Calculated properties

| compound | case | functional | remark | result |
|---|---|---|---|---|
| a free-standing (001) film of 6 cation layers cut from monoclinic (P21/c) HfO2 | 2×1 cell, bare, doped with 1 N for O and 1 F for O per 53 Å² cell, dopants in the outermost cation layer | PBEsol on r2SCAN+rVV10 geometries | not checked against measurements | N doping energy relative to HF and NH3 as reactants and H2O as product 0.926 eV per N; change in vacuum-level offset upon doping (face nearer the dopants minus far face) -0.48 eV |
| m-ZrO2 (-111) slab in vacuum (P21/c, 6 cation layers) | bare, doped with 1 N for O and 1 F for O per 44 Å² cell, dopants in the outermost cation layer | one-shot HSE06 on r2SCAN+rVV10 orbitals and geometries | not checked against measurements | N doping energy relative to HF and NH3 as reactants and H2O as product 0.848 eV per N |
| a free-standing (0001) film of 7 cation layers cut from α (corundum, R-3c) Al2O3 | indexed on a 4.8 × 4.8 × 13.0 Å cell, 2×2 cell, bare, doped with 2 N for O and 1 O vacancy per 78 Å² cell, dopants in the outermost cation layer | one-shot HSE06 on r2SCAN+rVV10 orbitals and geometries | not checked against measurements | nitrogen incorporation energy with uptake of NH3 and release of H2O 3.962 eV per N |
| m-Hf0.5Zr0.5O2 (-111) slab in vacuum (P21/c, 6 cation layers) | Hf and Zr in alternate planes, with 2 H2O taken up on each face, doped with 2 N for O and 1 O vacancy per 44 Å² cell, dopants in the outermost cation layer at the face with the higher vacuum level before doping | r2SCAN+rVV10 | not checked against measurements | nitrogen incorporation energy with uptake of NH3 and release of H2O 1.227 eV per N |